formula; space group; system; theory; remark; highest-frequency Γ mode without LO–TO splitting [cm-1]
YCaPS; R3m, #160; -; PET-OMat-S (machine-learned potential); without LO-TO splitting; 299
ordered In0.2Al0.8Sb; I-4m2, #119; -0.8% isotropic strain within the (001) plane; r²SCAN; without LO-TO splitting; 339